Simulation summary

With transition-state theory on rev-vdW-DF2//r²SCAN+rVV10, we obtain for the reaction O-H* + MoO2Cl2 → O-MoO2Cl* + HCl at a full inhibitor layer of butylphosphonic acid (bound by BuPO3H2 + OH* → PC4H10O3* + H2O; 3.4 per nm²) on amorphous SiO2 with 4.1×10¹⁴ OH/cm² (lateral cell area 1.45 nm², under 10 Pa of gas) (remark: not checked against measurements; an unconfirmed saddle; one patch of a glass that a learned potential made; the slab has a lower form; with estimated vibrations) a log10 of the rate constant from the adsorbed state in s⁻¹ at 400 °C of -2.6.